DFT results

Calculations on hexagonal cadmium(II) selenide (+0.8% biaxial strain in the (0001) plane) with PBEsol yield a theoretical minimum direct energy gap of 0.528 eV. When unstrained CdSe (P63mc) is measured, the band gap is 1.7 eV (bulk).